Calculated properties

compound, case, theory, remark, result
polar orthorhombic (Pca21) Hf0.5Zr0.5O2 with Lu on 3.12% of the cation sites and Ta on 3.12% of the cation sites, "0 GPa, Hf15Zr15LuTaO64 quasirandom supercell, single configuration, single domain, 1-axis on the long axis, 3-axis on the polarization vector as defined from cubic fluorite", DFT-LDA, not checked against measurements, "d33 piezoelectric coefficient -3.0 pm/V; d31 piezoelectric coefficient -1.3 pm/V; d32 piezoelectric coefficient -2.2 pm/V; d15 piezoelectric coefficient -1.8 pm/V; d24 piezoelectric coefficient 8.2 pm/V; d33,f (clamped film, along c) -4.18 pm/V"
wurtzite GaN with 4.17% Li and 4.17% P on the cation sublattice, "stress-free, Ga44Li2P2N48 SQS supercell, one configuration, monodomain", GGA-PBEsol, the same calculation in r2SCAN+rVV10 missed its lab check, "d33 piezoelectric coefficient 2.8 pm/V; d31 piezoelectric coefficient -1.5 pm/V; d15 piezoelectric coefficient -3.2 pm/V; d33,f (clamped film, along c) 2.02 pm/V"
w-GaN:Gd with Gd at 16.7% of cation sites, "stress-free, Ga40Gd8N48 SQS supercell, one configuration, monodomain", HSE, the same calculation in r2SCAN+rVV10 missed its lab check, "d33 piezoelectric coefficient 6.4 pm/V; d31 piezoelectric coefficient -3.0 pm/V; d15 piezoelectric coefficient -4.2 pm/V; d33,f (clamped film, along c) 4.12 pm/V"
wurtzite AlN with 12.5% Zn and 4.17% Mo on the cation sublattice, "stress-free, Al40Zn6Mo2N48 SQS supercell, one configuration, monodomain", DFT-LDA, "the same calculation in r2SCAN+rVV10 missed its lab check; the gap is narrow, which makes responses unsure", "d33 piezoelectric coefficient 8.1 pm/V; d31 piezoelectric coefficient -3.2 pm/V; d15 piezoelectric coefficient -3.3 pm/V; d33,f (clamped film, along c) 5.72 pm/V"
wurtzite Al0.75Sc0.25N with Mg on 4.17% of the cation sites and Si on 4.17% of the cation sites, "stress-free, one quasi-random Al32Sc12Si2Mg2N48 cell, single domain", r²SCAN, the same calculation in r2SCAN+rVV10 missed its lab check, "d33 piezoelectric coefficient 14.2 pm/V; d31 piezoelectric coefficient -5.2 pm/V; d15 piezoelectric coefficient -2.6 pm/V; d33,f (clamped film, along c) 8.86 pm/V"
polar o-HfO2 with 6.25% of the cations replaced by Co and 3.12% of the O sites left vacant as compensation, "0 GPa, Hf30Co2O62 quasirandom supercell, single configuration, single domain, 1-axis on the long axis, 3-axis on the polarization vector as defined from cubic fluorite", r2SCAN+rVV10, not checked against measurements, "d33 piezoelectric coefficient -1.5 pm/V; d31 piezoelectric coefficient -2.5 pm/V; d32 piezoelectric coefficient -2.4 pm/V; d15 piezoelectric coefficient -2.7 pm/V; d24 piezoelectric coefficient 6.3 pm/V; d33,f (clamped film, along c) -2.96 pm/V"
w-Al0.75Sc0.25N:Y with Y at 16.7% of cation sites, "stress-free, Al28Sc12Y8N48 SQS supercell, one configuration, monodomain", r²SCAN, the same calculation in r2SCAN+rVV10 missed its lab check, "d33 piezoelectric coefficient 24.9 pm/V; d31 piezoelectric coefficient -9.6 pm/V; d15 piezoelectric coefficient -3.3 pm/V; d33,f (clamped film, along c) 12.54 pm/V"
polar orthorhombic (Pca21) HfO2 with Si on 3.12% of the cation sites and uncompensated vacancies on 3.12% of the O sites, "stress-free, one quasi-random Hf31SiO62 cell, single domain, axis 1 the long one and 3 along the polarization as counted from fluorite", DFT-LDA, not checked against measurements, "d33 piezoelectric coefficient -3.7 pm/V; d31 piezoelectric coefficient -1.1 pm/V; d32 piezoelectric coefficient -1.4 pm/V; d15 piezoelectric coefficient -1.3 pm/V; d24 piezoelectric coefficient 8.4 pm/V; d33,f (clamped film, along c) -4.59 pm/V"
"w-ZnO:Mg with Mg at 50% of cation sites, filling adjacent (0001) cation layers successively", "Zn24Mg24O48 supercell, cell relaxed to zero stress, no domain walls", GGA-PBEsol, the same calculation in r2SCAN+rVV10 missed its lab check, "d33 piezoelectric coefficient 17.3 pm/V; d31 piezoelectric coefficient -7.5 pm/V; d15 piezoelectric coefficient -10.5 pm/V; d33,f (clamped film, along c) 8.79 pm/V"
w-Ga0.75Sc0.25N:Y with Y at 4.17% of cation sites, "stress-free, Ga34Sc12Y2N48 SQS supercell, one configuration, monodomain", DFT-LDA, the same calculation in r2SCAN+rVV10 missed its lab check, "d33 piezoelectric coefficient 12.5 pm/V; d31 piezoelectric coefficient -4.9 pm/V; d15 piezoelectric coefficient -4.1 pm/V; d33,f (clamped film, along c) 7.42 pm/V"
"w-ZnO:Mg with Mg at 25% of cation sites, filling adjacent (0001) cation layers successively", "Zn36Mg12O48 supercell, cell relaxed to zero stress, no domain walls", r2SCAN+rVV10, this method missed its lab check, "d33 piezoelectric coefficient 14.3 pm/V; d31 piezoelectric coefficient -6.6 pm/V; d15 piezoelectric coefficient -12.3 pm/V; d33,f (clamped film, along c) 7.04 pm/V"
wurtzite GaN with In on 16.7% of the cation sites, "stress-free, one quasi-random Ga40In8N48 cell, single domain", HSE, the same calculation in r2SCAN+rVV10 missed its lab check, "d33 piezoelectric coefficient 3.2 pm/V; d31 piezoelectric coefficient -1.7 pm/V; d15 piezoelectric coefficient -3.5 pm/V; d33,f (clamped film, along c) 2.35 pm/V"
w-Al0.83Sc0.17N:Ga with Ga at 50% of cation sites, "stress-free, Ga24Al16Sc8N48 SQS supercell, one configuration, monodomain", r²SCAN, the same calculation in r2SCAN+rVV10 missed its lab check, "d33 piezoelectric coefficient 6.4 pm/V; d31 piezoelectric coefficient -2.7 pm/V; d15 piezoelectric coefficient -3.1 pm/V; d33,f (clamped film, along c) 4.38 pm/V"
w-ZnO with 4.17% In and 2.08% compensating vacancies on the cation sublattice, "stress-free, Zn45In2O48 SQS supercell, one configuration, monodomain", r²SCAN, the same calculation in r2SCAN+rVV10 missed its lab check, "d33 piezoelectric coefficient 22.4 pm/V; d31 piezoelectric coefficient -8.7 pm/V; d15 piezoelectric coefficient -13.2 pm/V; d33,f (clamped film, along c) 12.01 pm/V"
"polar orthorhombic (Pca21) Hf0.5Zr0.5O2 with Y on 6.25% of the cation sites, Ge on 3.12% of the cation sites and compensating vacancies on 1.56% of the O sites", "stress-free, one quasi-random Zr15Hf14Y2GeO63 cell, single domain, axis 1 the long one and 3 along the polarization as counted from fluorite", HSE, not checked against measurements; functionals disagree widely, "d33 piezoelectric coefficient -0.5 pm/V; d33,f (clamped film, along c) -2.00 pm/V"
"ZrO2 (polar orthorhombic, No. 29) doped with Al on 6.25% of cation sites and F on 3.12% of anion sites", "0 GPa, Zr30Al2O62F2 quasirandom supercell, single configuration, single domain, 1-axis on the long axis, 3-axis on the polarization vector as defined from cubic fluorite", r2SCAN+rVV10, not checked against measurements, "d33 piezoelectric coefficient -2.6 pm/V; d31 piezoelectric coefficient -4.9 pm/V; d32 piezoelectric coefficient -2.6 pm/V; d15 piezoelectric coefficient -9.1 pm/V; d24 piezoelectric coefficient 10.1 pm/V; d33,f (clamped film, along c) -4.73 pm/V"